Ni(tmeda)Cl2* + Al(CH3)2Cl* → Ni(tmeda)Cl* + Al(CH3)2Cl2* on Al-terminated NiAl(100), tmeda: tetramethylethylenediamine; harmonic transition-state theory on r2SCAN+rVV10//rev-vdW-DF2 (remark: the same calculation in rev-vdW-DF2 missed its lab check on barriers; the barrier may be far too high, as the path may not begin at the reactant's lowest pose); log10 of the forward rate constant in s⁻¹ (200 °C, per site at unit coverages): -1.8; log10 of the forward rate constant in s⁻¹ (300 °C, per site at unit coverages): 0.9; log10 of the forward rate constant in s⁻¹ (400 °C, per site at unit coverages): 2.8; log10 of the backward rate constant in s⁻¹ (300 °C, per site at unit coverages): 2.8
the reaction Al(CH3)2F* → Al(CH3)2* + F* on Rh(100); harmonic transition-state theory on optB88-vdW//rev-vdW-DF2 (remark: the same calculation in rev-vdW-DF2 missed its lab check on barriers; only an estimate, as no saddle converged; a reactant or product has no intact minimum); log10 of the backward rate constant in s⁻¹ (300 °C, per site at unit coverages): 10.4
one NH3 molecule on a suspended h-BN monolayer with an H-passivated 13-atom hole (three rings sharing one B), one H on each of its 9 rim atoms, TS geometry for crossing the membrane; r2SCAN+rVV10; harmonic wavenumber of the guest with the sheet held still (highest mode): 3565 cm-1; harmonic wavenumber of the guest with the sheet held still (2nd highest mode): 3562 cm-1; harmonic wavenumber of the guest with the sheet held still (3rd highest mode): 3439 cm-1; harmonic wavenumber of the guest with the sheet held still (4th highest mode): 1654 cm-1; harmonic wavenumber of the guest with the sheet held still (5th highest mode): 1649 cm-1; harmonic wavenumber of the guest with the sheet held still (6th highest mode): 1042 cm-1
aqueous-phase [Y(C10H12N2O8)(H2O)2]−, dodecahedral, singlet, ligand bound by 2 amine N and 4 carboxyl O; ligand, in any protonation state: ethylenediaminetetraacetate; B3LYP-D4/C-PCM with no outer waters; shortest bond length from Y to the ligand's carboxyl O: 2.293 Å; longest bond length from Y to the ligand's carboxyl O: 2.326 Å; bond length from Y to the ligand's amine N: 2.595 Å; shortest bond length from Y to water: 2.454 Å; longest bond length from Y to water: 2.460 Å
adjacent substitutional hafnium (on the tungsten site) and oxygen (on the selenium site) in free-standing monolayer 2H-WSe2; dielectric-dependent range-separated hybrid r2SCAN (remark: depends on the cell's size; a charge is only barely stable; such values missed their lab check); transition level above valence band (+1/0): 0.14 eV; transition level below conduction band (+1/0): 2.44 eV; transition level relative to the vacuum level (+1/0): -5.63 eV
ZrO2(-111) (monoclinic, hydroxylated, bridging OH at 4.5 nm⁻²), C atom (bonded to 3 H and C; one of 4 alike) of intact adsorbed SiH2(NEt2)2, coverage = 0.75/nm2; HSE06 ΔSCF on r2SCAN+rVV10 geometries (remark: not checked against measurements; a bond of the surface opens); core-level C 1s binding-energy shift (relative to C bonded to 3 H and C in gaseous SiH2(NEt2)2): -0.62 eV
amorphous indium gallium zinc oxide with an atomic ratio of In:Ga:Zn = 1:3:2, O atom (bonded to 1 In and 3 Zn; 3.84 Å from the defect) at interstitial H (charge -1; as a hydroxyl; nearest metals Ga at 2.3 Å, Zn at 2.5 Å, Zn at 3.0 Å, In at 3.2 Å and Zn at 3.4 Å); DFT (r2SCAN) (remark: not checked against measurements; a learned potential made the glass; metals trap two of the electrons, and in HSE06 such forms are almost never as stable as charge +1; without the cell's charged background, about 0.2 eV higher per unit of positive charge; with the core hole its sign may differ); initial-state O 1s binding-energy shift (relative to its element's mean in the defect-free film): -0.13 eV; initial-state O 1s binding-energy shift (relative to the same atom without the defect): 0.00 eV
dissociation of adsorbed SiH3Cl into SiH2Cl* and H* on Si-terminated NbSi2(10-12) bearing 7.8 CH3O per nm², simulation cell of 1.53 nm² in the surface plane; harmonic transition-state theory on RPBE//rev-vdW-DF2 (remark: the surface itself rearranges; the layer rearranges into a higher form than its reference, and a lower one may exist; the barrier may be far too high, as the top wasn't joined to the reactant; no saddle, as the path falls straight to the products); log10 of the backward rate constant in s⁻¹ (300 °C, per site at unit coverages): 6.0; log10 of the reaction probability per collision from the gas (300 °C, if the layer doesn't block it): -21.6
MoN in Pnma, vacancy-mediated potassium diffusion, substituting for Mo, with an Mo vacancy partner, cell setting b < c < a; DFT (r2SCAN) (remark: a structure wasn't relaxed in its final electronic state); Bader charge of K (in the lowest state): 0.68 e; magnetic moment of K (in the lowest state): 0 μB; relaxation volume (in the lowest state): 4.6 Å³; shortest K-N distance (in the lowest state): 2.28 Å; shortest K-Mo distance (in the lowest state): 2.74 Å
amorphous In2O3, In atom (bonded to 6 O at 2.10 to 2.22 Å), defect-free, quenched sample 7; HSE06 on r2SCAN geometries (remark: such values missed their lab check, which had only other elements; a learned potential made the glass); quadrupole coupling C_Q of ¹¹⁵In: 144 MHz
alpha-Al2O3 in R-3c, (Zn_Al–Zr_Al) defect complex, charge -1, spin 1/2, about C1 symmetry, nucleus: Al with 6 O at 1.85 to 2.01 Å, 3.52 Å from the atom with the most spin; hybrid DFT (HSE06); quadrupole coupling eQVzz/h of ²⁷Al: -5.76 MHz; field-gradient asymmetry η: 0.35; net spin on the atom (in its Voronoi cell): 0.005 electrons; net s spin on the atom (in its PAW sphere): 0.002 electrons; net p spin on the atom (in its PAW sphere): 0.002 electrons; net d spin on the atom (in its PAW sphere): 0.001 electrons
reaction Zr(CH3CH(CH2)CH3)Cp2Cl* → ZrCp2Cl* + CH3CH(CH2)CH3* on Al-terminated D023-ZrAl3(110); optB88-vdW//rev-vdW-DF2 (remark: the same calculation in rev-vdW-DF2 missed its lab check; the saddle is mainly another motion than the bond's breaking); activation barrier from the adsorbed reactant: 0.47 eV
aqueous cleavage of the Si-O bond of Si(OH)2-O in the ring Si(OH)2O(SiH2O)3 (a cluster model of SiO2) by HF with H3PO4, explicit solvation by 3 extra waters, 1 molar etchant in preassociated form, associative channel; B3LYP-D4/C-PCM (remark: this method missed its lab check); Gibbs energy rise at 25 °C (between the two points that set ωB97M-V's barrier): 54.6 kJ/mol
O vacancy with added H near the interface of amorphous Al2O3 on SnO(001), SnO side of interface 1, d = 2.7 Å; HSE06+D3(BJ) (remark: one site in one model; shallow levels aren't counted; the passivant doesn't stay bonded at the defect; includes a wider rearrangement of the stack; its depth differs with its charge); stable charge across the gap of SnO: 3 e
CaF2 in Fm-3m, O on F's site next to interstitial F, charge -1, C3v symmetry; HSE06 at r2SCAN's lattice; bond length O-F (at the defect): 2.162 Å
W in Im-3m, ordered alloy with Zn substituting for 1 of 16 W atoms, W15Zn cell in Pm-3m, no net charge, uniaxial-stress tension in [100], other stress components zero; DFT (r2SCAN); transverse strain (perpendicular to the load and to [010], at 15% tensile strain): -4.8 %; transverse strain (perpendicular to the load and to [010], at 16.2% tensile strain): -5.3 %; transverse strain (perpendicular to the load and to [010], at 17.5% tensile strain): -5.9 %
short-circuited Ir(111)/wurtzite Al0.67Sc0.33N(0001)/Ir(111) capacitor, 8 cation planes thick, ordered alloy with zigzag chains of the rarer cation, fcc Ir strained to fit the film, abrupt single-domain model, polarized from bottom to top, with one N moved from the film's outermost layer into the electrode at the bottom interface, one per 55 Å², neutral cell; RPBE on r2SCAN+rVV10 geometries (remark: not checked against measurements); energy to move that N into the electrode: 2.95 eV
amorphous In-Ga mixed oxide with a molar In-to-Ga ratio of 1:2, Ga atom (bonded to 6 O at 1.95 to 2.05 Å), quenched sample no. 4, free of defects; DFT (r2SCAN) (remark: such values missed their lab check; a learned potential made the glass); quadrupole coupling C_Q of ⁷¹Ga: 10.0 MHz; field-gradient asymmetry η: 0.35
homogeneous gas-phase protolytic reaction between In(NH2)2F and NH3 producing In(NH2)3 and HF; collision-limit rate theory on PW6B95-D3(BJ)//ωB97X-D3(BJ) (remark: the same calculation in ωB97M-V missed its lab check on rates; no saddle was found, and the real rate may be far lower); log10 of an upper bound on the rate constant in cm³ molecule⁻¹ s⁻¹ (100 °C, high-pressure limit): -18.9; log10 of an upper bound on the rate constant in cm³ molecule⁻¹ s⁻¹ (200 °C, high-pressure limit): -16.9; log10 of an upper bound on the rate constant in cm³ molecule⁻¹ s⁻¹ (300 °C, high-pressure limit): -15.5; log10 of an upper bound on the rate constant in cm³ molecule⁻¹ s⁻¹ (400 °C, high-pressure limit): -14.6
wet-etch step in which H2SO4 in water breaks the Al-N bond of the AlN cluster model Al(OH)2(H2O)-NHAl(OH)2(H2O), 1 M pre-complexed etchant, +3 explicit H2O, new metal-ligand bond forms first; PBE0-D3(BJ)/SMD//B3LYP-D4 (remark: this method missed its lab check; includes the metal's uptake of water; the metal may hold too few waters; forms with a further bridge, which can be much lower, were left out); Gibbs energy of the reactant complex relative to the separated reactants (25 °C): -73.3 kJ/mol; Gibbs energy of the first transition state relative to the separated reactants (Al-O forms, 25 °C): -25.7 kJ/mol; Gibbs energy of the second transition state relative to the separated reactants (Al-N breaks and H transfer, 25 °C): -20.7 kJ/mol; Gibbs energy of the product complex relative to the separated reactants (25 °C): -118.7 kJ/mol
wurtzite GaN, (Be_Ga–Fe_Ga) defect complex, charge 0, spin 3, about C1 symmetry, nucleus: Ga with 4 N at 1.94 to 1.96 Å, 3.22 Å from the atom with the most spin; hybrid DFT (HSE06) (remark: a state with opposed spins is lower; not HSE06's ground state; the isotropic part lacks core polarization); principal ⁶⁹Ga hyperfine value (smallest in size): 4.66 MHz; principal ⁶⁹Ga hyperfine value (middle in size): 5.30 MHz; principal ⁶⁹Ga hyperfine value (largest in size): 7.44 MHz
amorphous SiO2 with 4.1 F per nm², C atom (bonded to 3 H and N; C-N 1.49 Å) of intact adsorbed Hf(NEtMe)4, coverage 0.69 per nm²; r2SCAN ΔSCF on r2SCAN+rVV10 geometries (remark: its lab check passed, but had no case like this; one small patch, and a learned potential made the glass; the surface is metastable, as it has a lower form); core-level C 1s binding energy (from the vacuum level of the adsorbate-free surface, calibrated to one measured line): 291.53 eV
loss of one H atom from adsorbed Ir(CH2CHCH2)(CO)3 to the Ir(111) surface, leaving Ir(CH2CCH2)(CO)3* and H*, at a NH precoverage of 5.6 per nm², simulation cell of 1.61 nm² in the surface plane; rev-vdW-DF2 (remark: this method missed its lab check on clean surfaces' barriers; a bond is so stretched that an adsorbate may be little more than its pieces; a ligand is bound by another atom than usual; the layer rearranges into a higher form than its reference, and a lower one may exist; an adsorbed state may be short-lived; the layer has a lower arrangement that the search missed; the search may have missed a lower arrangement of the layer); activation barrier from the adsorbed reactant: 0.31 eV
amorphous In-Ga-Zn oxide (In:Ga:Zn = 5:1:3), O atom (bonded to 1 In and 3 Zn; 3.05 Å from the defect) at an O vacancy holding one H (charge -1; as H on metal; the missing O was bonded to 2 In, 1 Ga and 1 Zn; nearest metals Ga at 1.8 Å, In at 2.1 Å, In at 2.2 Å, Zn at 2.2 Å and In at 3.5 Å); LAK on r2SCAN geometries (remark: such values missed their lab check; a learned potential made the glass; it may ionize in a larger cell; metals trap two of the electrons, and in HSE06 such forms are almost never as stable as charge +1; the sign means little, as η is near 1); quadrupole coupling C_Q of ¹⁷O: -2.12 MHz
dissociation of adsorbed Ir(PF3) into adsorbed Ir and adsorbed PF3 on Si-terminated IrSi(011) (axes b < a < c) precovered with 16.5 Si atoms/nm², simulation cell of 1.57 nm² in the surface plane; harmonic transition-state theory on RPBE//rev-vdW-DF2 (remark: the surface itself rearranges; only an estimate, as no saddle converged); log10 of the backward rate constant in s⁻¹ (300 °C, per site at unit coverages): 11.9
Ge(111) surface with each topmost Ge atom bonded to one H atom, etch step (*Ge)SiI3 → *GeI + SiI2(g) (SiI2 leaving), periodic slab with a lateral area of 1.25 nm²; r2SCAN+rVV10 (remark: not checked against measurements); reaction energy (to the adsorbed products, before desorption): 1.08 eV
amorphous In-Zn mixed oxide with a molar In-to-Zn ratio of 1:5, O atom (bonded to 4 Zn at 1.97 to 1.99 Å), quenched sample no. 3, free of defects; DFT (r2SCAN) (remark: such values missed their lab check; a learned potential made the glass); quadrupole coupling C_Q of ¹⁷O: 1.13 MHz; field-gradient asymmetry η: 0.78
cubic Y2O3 in Ia-3, point defect Al_Y, Y site type: 6 × O at mean 2.28 Å, spin polarization 1 μB at q = +1 and 0 μB at q = 0; DFT (r2SCAN) (remark: such values missed their lab check); effective phonon energy (charge +1, along the +1/0 configuration coordinate): 29 meV; relaxation energy (charge 0, from the geometry of charge +1): 0.99 eV; Huang Rhys factor (charge 0, from the geometry of charge +1): 22; effective phonon energy (charge 0, along the +1/0 configuration coordinate): 38 meV; emission width at 0 K (electron capture at charge +1): 0.54 eV
Al3Sc in Pm-3m, point defect Cd_Sc, chemical potentials bounded by the elemental phases or spontaneous vacancy formation, competing compounds not considered; PBEsol on r2SCAN geometries (remark: not checked against measurements); solution energy (Al-rich, Cd from bulk Cd): 1.37 eV; solution energy (Sc-rich, Cd from bulk Cd): 3.27 eV
O_i in amorphous InGaZnO4 with a low mass density of 5.53 g/cm³; HISS (remark: a learned potential made the glass; not checked against measurements, and a related check on crystals missed); standard deviation over sites of the transition level (0/-2): 0.28 eV; standard deviation over sites of the transition level above valence band (0/-2): 0.33 eV
vacant O site near the interface of SiO2 on both polar faces of Al0.25Ga0.75N, amorphous SiO2 on Al0.25Ga0.75N(0001) (metal polarity), interface 1, 1.4 Å into the SiO2, site with 1 bonds to Ga and 2 to Si; hybrid DFT (HSE06) (remark: one site in one model; the carrier is trapped on other atoms nearby); net spin moment (charge state +1): 1 μB; shortest distance across the vacancy, Si-Ga (charge state +1): 4.03 Å; largest Hirshfeld spin of one atom, on Ga (charge state +1): 0.55 μB
a free-standing (100) film of 6 cation layers cut from cubic (fluorite, Fm-3m) CeO2, with 1 × (O replaced by NH) on each face per 29 Å² cell; r2SCAN+rVV10 (remark: not checked against measurements); change from the bulk in the spacing between cation layers 1 and 2 (counted from the surface, mean of both faces): 0.0 %; change from the bulk in the spacing between cation layers 2 and 3 (counted from the surface, mean of both faces): 0.2 %; change from the bulk in the spacing between cation layers 3 and 4 (counted from the surface, mean of both faces): 0.1 %